DFT results

Calculations on Zn replacing In (site 1 of 5) in In₅Ga₂AlN₈ (space group P3m1, trigonal) (1 of 20 replaced) with HSE06 (remark: doubtful: the k-mesh, or the interpolation on it, may be too coarse) yield a computed width of the largest electronic gap close to EF of 1.241 eV.